Simulation summary

Within r2SCAN meta-GGA, antipolar orthorhombic (Pbca) ZrO2 with Sb on 6.25% of the cation sites and compensating vacancies on 1.56% of the O sites (stress-free, one quasi-random Zr30Sb2O63 cell) (remark: not checked against measurements) is found to have a calculated band gap (counting any defect levels) of 2.4 eV. Within HSE06 hybrid DFT, t-phase (P42/nmc) Hf0.75Zr0.25O2 with an uncompensated O-vacancy concentration of 1.56% of O sites (fully relaxed Hf24Zr8O63 supercell, one special quasi-random structure) (remark: not checked against measurements) is found to have a calculated band gap (counting any defect levels) of 2.3 eV.